{"formula": "tetragonal MnPd6As", "sg": "P4/mmm", "xc": "r²SCAN", "mean interband ε2 from 800 to 2500 nm": 48}
{"formula": "monoclinic Au7Zn3", "sg": "C2/m", "xc": "r²SCAN", "mean interband ε2 from 800 to 2500 nm": 31}
{"formula": "Y6SnAs2S3", "sg": "C2/m", "xc": "r²SCAN", "mean interband ε2 from 800 to 2500 nm": 6.4}
{"formula": "tetragonal AcHg2Al2", "sg": "P4/nmm", "xc": "r²SCAN", "mean interband ε2 from 800 to 2500 nm": 30}
{"formula": "hexagonal Nb5Ge3B", "sg": "P6_3/mcm", "xc": "r²SCAN", "mean interband ε2 from 800 to 2500 nm": 44}
{"formula": "Nb3Rh2Ir", "sg": "P4/mmm", "xc": "r²SCAN", "mean interband ε2 from 800 to 2500 nm": 23}
{"formula": "orthorhombic TiRhIrPt", "sg": "Pmmm", "xc": "r²SCAN", "mean interband ε2 from 800 to 2500 nm": 28}
{"formula": "monoclinic Nb2RuPd6", "sg": "C2/m", "xc": "r²SCAN", "mean interband ε2 from 800 to 2500 nm": 53}
{"formula": "Sc2PdGa2", "sg": "P4/mbm", "xc": "r²SCAN", "mean interband ε2 from 800 to 2500 nm": 32}
{"formula": "monoclinic Ca3Pd2Ge4", "sg": "C2/m", "xc": "r²SCAN", "mean interband ε2 from 800 to 2500 nm": 30}
{"formula": "orthorhombic Mg3Zr2In3", "sg": "Pmmm", "xc": "r²SCAN", "mean interband ε2 from 800 to 2500 nm": 18}
{"formula": "tetragonal MnCoAl2", "sg": "P4/mmm", "xc": "r²SCAN", "mean interband ε2 from 800 to 2500 nm": 14}
{"formula": "Ti3TaCo2", "sg": "P4/mmm", "xc": "r²SCAN", "mean interband ε2 from 800 to 2500 nm": 39}
{"formula": "orthorhombic SnGeP2", "sg": "Ima2", "xc": "r²SCAN", "mean interband ε2 from 800 to 2500 nm": 9.5}
{"formula": "monoclinic CaAu8Ga2", "sg": "C2/m", "xc": "r²SCAN", "mean interband ε2 from 800 to 2500 nm": 53}
{"formula": "tetragonal La2Pt6AlB", "sg": "I4mm", "xc": "r²SCAN", "mean interband ε2 from 800 to 2500 nm": 36}
{"formula": "PdAgZn2", "sg": "P2/m", "xc": "r²SCAN", "mean interband ε2 from 800 to 2500 nm": 24}
{"formula": "tetragonal NbRu2Pd", "sg": "P4/mmm", "xc": "r²SCAN", "mean interband ε2 from 800 to 2500 nm": 42}
{"formula": "tetragonal CaY3Pd12", "sg": "P4/mmm", "xc": "r²SCAN", "mean interband ε2 from 800 to 2500 nm": 9.8}
{"formula": "tetragonal CoRh2Ir", "sg": "I4/mmm", "xc": "r²SCAN", "mean interband ε2 from 800 to 2500 nm": 113}
{"formula": "hexagonal Sr5Si7", "sg": "P-62m", "xc": "r²SCAN", "mean interband ε2 from 800 to 2500 nm": 14}
{"formula": "hexagonal Mg3PtAl3Si2", "sg": "P-62m", "xc": "r²SCAN", "mean interband ε2 from 800 to 2500 nm": 16}
{"formula": "orthorhombic Ru3Ir", "sg": "Pmm2", "xc": "r²SCAN", "mean interband ε2 from 800 to 2500 nm": 41}
{"formula": "hexagonal Mg3Ru2ZnSn3", "sg": "P-62m", "xc": "r²SCAN", "mean interband ε2 from 800 to 2500 nm": 24}
{"formula": "Sc6As2SeS3", "sg": "C2/m", "xc": "r²SCAN", "mean interband ε2 from 800 to 2500 nm": 12}
{"formula": "monoclinic Ca3Au7Si4", "sg": "C2/m", "xc": "r²SCAN", "mean interband ε2 from 800 to 2500 nm": 28}
{"formula": "tetragonal NiRh4Pt3", "sg": "I4/mmm", "xc": "r²SCAN", "mean interband ε2 from 800 to 2500 nm": 74}
{"formula": "Pt2RhSe6", "sg": "C2/m", "xc": "r2SCAN+rVV10", "mean interband ε2 from 800 to 2500 nm": 21}
{"formula": "orthorhombic LaNi2AsN", "sg": "Cmcm", "xc": "r²SCAN", "mean interband ε2 from 800 to 2500 nm": 27}
{"formula": "triclinic Cu4Au3Al2", "sg": "P-1", "xc": "r²SCAN", "mean interband ε2 from 800 to 2500 nm": 37}
{"formula": "hexagonal Sr2IrGa3", "sg": "P6_3/mmc", "xc": "r²SCAN", "mean interband ε2 from 800 to 2500 nm": 27}
{"formula": "AgMgIn4Se8", "sg": "R3m", "xc": "r2SCAN+rVV10", "mean interband ε2 from 800 to 2500 nm": 4.6}